First-principles data

Compound  Symmetry  Functional  Remark  Result
C13H7ClN2O2  P-1, triclinic  r²SCAN+rVV10  -  atomic volume 10.4 Å³/atom
SrPt2B  P6222  DFT (r2SCAN)  -  average atomic basin volume of strontium from Bader analysis 16.3 Å^3; average atomic basin volume of platinum from Bader analysis 22.6 Å^3; average atomic basin volume of boron from Bader analysis 8.2 Å^3
Au1 Co3 Hf2 Zr6  C222, orthorhombic  DFT (r2SCAN)  metallic, and in good metals electrons carry most of the heat  bulk-to-shear modulus ratio 4.57; longitudinal wave speed cL 3.92 km/s; transverse acoustic velocity 1.61 km/s; vm 1.83 km/s; Debye temperature (ΘD) 203 K; minimum phonon thermal conductivity 0.56 W/m-K
HfZr5Co6  Immm  DFT (r2SCAN)  -  electronic density of states at the Fermi level N(EF) 0.50 per eV per atom
Al1 Ir1 Rh1 Ta1  I-4m2, tetragonal  DFT (r2SCAN)  -  interband part of Im ε(ω) at a photon energy of 3 eV 25; interband part of Im ε(ω) at a photon energy of 5 eV 15
Cu1 Ga1 Mg6  I4/mmm, tetragonal  DFT (r2SCAN)  -  ε′(633 nm) -33; imaginary part of the dielectric function at 633 nm 16
Mn1 Ru5 Ti6  Immm, orthorhombic  DFT (r2SCAN)  -  single-crystal elastic constant C11 365 GPa; single-crystal elastic constant C12 116 GPa; single-crystal elastic constant C13 191 GPa; single-crystal elastic constant C22 443 GPa; single-crystal elastic constant C23 115 GPa; single-crystal elastic constant C33 366 GPa
Ba1 S8 V6  R-3, rhombohedral  DFT (r2SCAN)  -  electronic density of states at the Fermi level N(EF) 0.55 per eV per atom
Ge5 Pd3 Y2  Ibam, orthorhombic  DFT (r2SCAN)  -  interband part of Im ε(ω) at a photon energy of 3 eV 13; interband part of Im ε(ω) at a photon energy of 5 eV 7.6
Cd2 Eu5 F1 Sb5  Cmcm, orthorhombic  r²SCAN+rVV10  -  unscreened plasma frequency 1.46 eV; Fermi-surface rms average of vF 2.66 ×10⁵ m/s; ρλ 82.3 ×10⁻¹⁶ Ω m²; smallest principal plasma frequency 0.59 eV; ωp,max 2.08 eV; ρ × λ (best axis) 60.5 ×10⁻¹⁶ Ω m²
Rb5ClF4  C2/m  r²SCAN+rVV10  -  energy above the convex hull 33 meV/atom; cohesion energy 3.66 eV per atom; ρ_calc 3.71 g/cm³
Pd2 Y4 Zn5  P2/m, monoclinic  DFT (r2SCAN)  -  electronic density of states at the Fermi level N(EF) 0.58 per eV per atom
SrY4Rh5  P4/mmm  DFT (r2SCAN)  -  compression modulus 98 GPa
(C4H8O2S2)(C4H6O4)  P-1  r²SCAN+rVV10 shifted to the HSE06 gap  -  refractive index for 589 nm light polarised at an angle of 46° to the a-axis 1.60; refractive index at 589 nm for light polarized at 19° to b 1.69; refractive index (589 nm, nearly ⊥ ab plane) 1.76
antiperovskite Mn3PdN  Pm-3m, cubic  DFT (r2SCAN)  -  number of electrons in occupied 3d states per Mn atom 5.5; Mn 3d-band center vs. EF (occupied states) -3.32 eV; number of electrons in occupied 4d states per Pd atom 9.4; Pd 4d-band center vs. EF (occupied states) -3.24 eV; number of electrons in occupied 2p states per N atom 4.4; N 2p-band center vs. EF (occupied states) -6.17 eV
SrNb8O14  Pbam  DFT (r2SCAN)  -  bulk-to-shear modulus ratio 1.77; longitudinal wave speed cL 7.35 km/s; transverse acoustic velocity 4.17 km/s; vm 4.64 km/s; Debye temperature (ΘD) 598 K; minimum phonon thermal conductivity 1.6 W/m-K
Br6 K2 Na1 Y1  P2_1/c, monoclinic  r²SCAN + spin-orbit coupling  -  r2SCAN gap with SOC 4.84 eV
Cu1 Ir1 Sc3  Cmcm, orthorhombic  DFT (r2SCAN)  metallic, and in good metals electrons carry most of the heat  bulk-to-shear modulus ratio 2.16; longitudinal wave speed cL 4.73 km/s; transverse acoustic velocity 2.53 km/s; vm 2.83 km/s; Debye temperature (ΘD) 317 K; minimum phonon thermal conductivity 0.77 W/m-K
Cl6 In1 Na2 Np1  R3, rhombohedral  r²SCAN+rVV10  -  nearest-neighbour Na–Cl distance 2.72 Å; nearest-neighbour Np–Cl distance 2.75 Å; nearest-neighbour In–Cl distance 3.07 Å
La3Au2In4  C2/m  DFT (r2SCAN)  -  Fermi-level density of states g(EF) in the presence of SOC 0.58 per eV per atom
Ga12 Mg1 Zn6  R-3, rhombohedral  DFT (r2SCAN)  -  nearest-neighbour Zn–Ga distance 2.59 Å; nearest-neighbour Mg–Ga distance 2.73 Å
Ca1 Ni1 O8 Se2  R-3, rhombohedral  r²SCAN+U  -  density-of-states mass of conduction electrons 0.32 m_0; effective DOS Nc (T = 300 K) 4.6e+18 per cm³; energy offset of the next same-spin conduction band 0.72 eV; separation between the spin-up and spin-down conduction band minima 0.07 eV; effective hole mass 4.1 m_0; hole density-of-states effective mass 6.0 m_0
Mo1 Ta1 W2  Pmmm, orthorhombic  DFT (r2SCAN)  -  Ta 5d partial density of states at the Fermi level per eV per Ta atom 0.22; W 5d partial density of states at the Fermi level per eV per W atom 0.29; Mo 4d partial density of states at the Fermi level per eV per Mo atom 0.37
Ag3O4  P21/c  DFT (r2SCAN)  -  modulus of rigidity (G) 29.6 GPa; Young's modulus of elasticity 79.2 GPa; lateral contraction ratio ν 0.34; ρ_calc 7.04 g/cm³; bulk modulus B 71.8 GPa; Ranganathan–Ostoja-Starzewski anisotropy index 1.6